Calculations on Mg2Hg2TeSe3 (Pm) with DFT (PBEsol) (remark: doubtful) yield a directionally averaged hole effective mass (harmonic mean) of 0.170 m_0.
Calculations on a nanosheet of hexagonal SnZnTe<sub>2</sub> (P6<sub>3</sub>mc, #186) (1 ML) with rVV10 yield a directionally averaged hole effective mass (harmonic mean) of 0.175 m_0.
Calculations on Zn2ZrF8 (C2/m) with DFT (PBEsol) (remark: doubtful) yield a directionally averaged hole effective mass (harmonic mean) of 2.374 m_0.
With r²SCAN+D3(BJ), we obtain for a sheet of Hf2ZrSe6 (C2/m) (1 layer) a directionally averaged hole effective mass (harmonic mean) of 0.196 m_0.
Calculations on orthorhombic Sc<sub>2</sub>InAl<sub>2</sub>N<sub>5</sub> (Imm2, #44) with r²SCAN+D3(BJ)-ATM yield a directionally averaged hole effective mass (harmonic mean) of 0.522 m_0.
Calculations on W4Te5S3 (Cm) with optPBE-vdW yield a directionally averaged hole effective mass (harmonic mean) of 1.772 m_0 and an enthalpy of mixing ΔH<sub>mix</sub> from the P63/mmc end members WS<sub>2</sub> and WTe<sub>2</sub> of 31.59 meV per atom.
With revTPSS, we obtain for monoclinic CrAlSe<sub>3</sub> (P2<sub>1</sub>/m, #11) a directionally averaged hole effective mass (harmonic mean) of 0.875 m_0 and a largest single-site spin moment (m<sub>max</sub>) of 3.019 μB.
With DFT (r2SCAN), we obtain for trigonal CsCaInBr<sub>6</sub> (P312, #149) (remark: doubtful) a directionally averaged hole effective mass (harmonic mean) of 4.393 m_0.
Calculations on orthorhombic Li<sub>2</sub>GeO<sub>3</sub> (lithium metagermanate) (Imm2, #44) with hybrid DFT (HSE06) yield a directionally averaged hole effective mass (harmonic mean) of 2.115 m_0.
With PBEsol+D3, we obtain for cubic ordered Ba<sub>0.75</sub>Sr<sub>0.25</sub>Po (Pm-3m, #221) a directionally averaged hole effective mass (harmonic mean) of 0.250 m_0, a Hill-averaged shear modulus G<sub>H</sub> of 18.19 GPa, an E<sub>VRH</sub> of 46.22 GPa, a max. Γ phonon freq. (computed cell) of 109.4 cm-1, an enthalpy of mixing ΔH<sub>mix</sub> from the Fm-3m end members BaPo and SrPo of 15.05 meV per atom and a Poisson's ratio (Voigt–Reuss–Hill average) of 0.270.
With DFT (PBEsol), we obtain for Al4InAs2Sb3 (Cm) a directionally averaged hole effective mass (harmonic mean) of 0.154 m_0 and an enthalpy of mixing ΔH<sub>mix</sub> from the Cm end members In<sub>5</sub>As<sub>2</sub>Sb<sub>3</sub> and Al<sub>5</sub>As<sub>2</sub>Sb<sub>3</sub> of 5.993 meV per atom.
Calculations on a nanosheet of orthorhombic InSbTe<sub>3</sub> (Pnma, #62) (4 layers thick) with rVV10 yield a directionally averaged hole effective mass (harmonic mean) of 0.384 m_0.
With r²SCAN+D3(BJ), we obtain for orthorhombic Li<sub>4</sub>SnO<sub>4</sub> (Cmcm, #63) a directionally averaged hole effective mass (harmonic mean) of 1.644 m_0.
With DFT (r2SCAN), we obtain for cubic Li<sub>8</sub>Be<sub>4</sub>Sn<sub>3</sub>Ge (P-43m, #215) (remark: doubtful: the gap is so narrow that the bands may be inverted) a directionally averaged hole effective mass (harmonic mean) of 0.091 m_0.
Calculations on monoclinic GaAlSTe<sub>2</sub> (Cc, #9) with MS1 yield a directionally averaged hole effective mass (harmonic mean) of 0.514 m_0.
With DFT (PBEsol), we obtain for orthorhombic KHg<sub>2</sub>AlS<sub>4</sub> (I222, #23) a directionally averaged hole effective mass (harmonic mean) of 1.386 m_0, a Hill-averaged shear modulus G<sub>H</sub> of 12.21 GPa, an E<sub>VRH</sub> of 31.45 GPa, a Poisson's ratio (Voigt–Reuss–Hill average) of 0.288 and a polycrystalline longitudinal sound velocity of 2.896 km s⁻¹.
Calculations on triclinic Ag<sub>2</sub>AlGaSSe<sub>3</sub> (P1, #1) with DFT (LDA) yield a directionally averaged hole effective mass (harmonic mean) of 0.275 m_0 and an enthalpy of mixing ΔH<sub>mix</sub> from the C2 end members Ag<sub>2</sub>Al<sub>2</sub>SSe<sub>3</sub> and Ag<sub>2</sub>Ga<sub>2</sub>SSe<sub>3</sub> of 1.298 meV per atom.
Calculations on a nanosheet of GaTaOCl4 (C2) (1 layer) with DFT (PBEsol) yield a directionally averaged hole effective mass (harmonic mean) of 0.669 m_0.
Calculations on orthorhombic GaAl<sub>2</sub>PSb<sub>2</sub> (Imm2, #44) with DFT (LDA) yield a directionally averaged hole effective mass (harmonic mean) of 0.143 m_0.
Calculations on a nanosheet of monoclinic Pt<sub>2</sub>SSe<sub>2</sub>Te (P2<sub>1</sub>, #4) (2 layers thick) with rev-vdW-DF2 yield a directionally averaged hole effective mass (harmonic mean) of 0.974 m_0.
With DFT (LDA), we obtain for trigonal MgCdZnSe<sub>3</sub> (P3m1, #156) a directionally averaged hole effective mass (harmonic mean) of 0.250 m_0.
Calculations on orthorhombic LaLuTa<sub>2</sub>N<sub>4</sub>O<sub>2</sub> (Fmm2, #42) with DFT (r2SCAN) yield a directionally averaged hole effective mass (harmonic mean) of 0.494 m_0 and a median of the optical transition energies of 5.118 eV.
With DFT (PBEsol), we obtain for orthorhombic CsNa<sub>2</sub>H<sub>2</sub>F (Immm, #71) a directionally averaged hole effective mass (harmonic mean) of 0.973 m_0, a Hill-averaged shear modulus G<sub>H</sub> of 13.54 GPa, an E<sub>VRH</sub> of 33.78 GPa, a Poisson's ratio (Voigt–Reuss–Hill average) of 0.247 and a polycrystalline longitudinal sound velocity of 3.654 km s⁻¹.
Calculations on tetragonal Hf<sub>2</sub>Pt<sub>2</sub>InSb (I-42d, #122) with N12 yield a directionally averaged hole effective mass (harmonic mean) of 0.500 m_0.